Computed values

transition-state theory with Eckart tunneling on PBE0-D3(BJ)//ωB97X-D3(BJ) run on the gas-phase addition MoO2Cl2 + H2O → MoO(OH)2Cl2 (remark: not checked against measurements; may be far slower at low pressure) finished: base-10 logarithm of the limiting high-pressure rate constant k∞ in cm³ molecule⁻¹ s⁻¹ at 100 °C = -23.0, base-10 logarithm of the limiting high-pressure rate constant k∞ in cm³ molecule⁻¹ s⁻¹ at 200 °C = -21.2, base-10 logarithm of the limiting high-pressure rate constant k∞ in cm³ molecule⁻¹ s⁻¹ at 300 °C = -19.9, base-10 logarithm of the limiting high-pressure rate constant k∞ in cm³ molecule⁻¹ s⁻¹ at 400 °C = -18.9